First-principles data

Within PBEsol, P2RbTlZn2 (P-3m1) is found to have a hole effective mass (harmonic mean over directions) of 0.186 m₀.
CrOs3 (Pmmn) was studied in HISS, where its calculated energy band gap equals 0.00 eV.
Ruddlesden-Popper Ca3O7Ti2 ((001)-plane biaxial strain: -0.75%) was studied in rigid-ion Morse (force field), where its E_strain equals 1.212 meV per atom and its average in-plane stress (tensile positive) equals -2.169 GPa.
As2CrGa2 (Ibam) was studied in SevenNet-0 (machine-learned potential), where its lowest optical phonon frequency at Γ (imaginary shown as negative) equals 40.66 cm⁻¹.
CoPtSi (P63/mmc) was studied in r²SCAN, where its density ρ equals 12.66 g/cm^3, its ⟨dNN⟩ equals 2.410 angstrom, its unit cell dimension a equals 3.957 angstrom, its c-axis length equals 5.459 angstrom and its mean distance d_avg of the 14 nearest atoms from the Pt site equals 2.671 angstrom.
HfK2Se4Sn (Imma) was studied in HSE06 (remark: doubtful: it includes the strain energy of another functional's geometry), where its relative energy taking the P2/m atomic ordering with 46% unlike-species pairs as zero equals 19.41 meV per atom.
AuRh8 (I4/mmm) (fixed Rh8Ni cell) was studied in PBEsol, where its ⟨dNN⟩ equals 2.597 angstrom and its mean distance d_avg of the 12 nearest atoms from the Au site equals 2.688 angstrom.
Within PBEsol, KNaPRb (P63mc) is found to have a density ρ of 2.357 g/cm^3, a ⟨dNN⟩ of 3.235 angstrom, a unit cell dimension a of 5.223 angstrom, a c-axis length of 10.65 angstrom and a mean distance d_avg of the 3 nearest atoms from the P site of 3.015 angstrom.
AgCu4Dy (F-43m) ((111)-plane biaxial strain: -1%) was studied in r²SCAN (remark: doubtful), where its DOS within ~0.2 eV of EF equals 1.349 states/eV per atom.
Within PBEsol, C4V4Zr (I4/m) is found to have an average volume per atom of 10.5 Å3/atom.
Within PBEsol+DMFT, C4Mo2SiZr (P3m1) is found to have a largest long-lived d-shell local moment in the paramagnetic state of 0.092 μ_B, an instantaneous d-shell moment (maximum over sites) of 1.718 μ_B and a quasiparticle mass enhancement of 1.049.
Within PET-OMat-S (machine-learned potential), ScRh2PtB (P4/mmm) is found to have a lowest optical phonon frequency at Γ (imaginary shown as negative) of 85.24 cm⁻¹.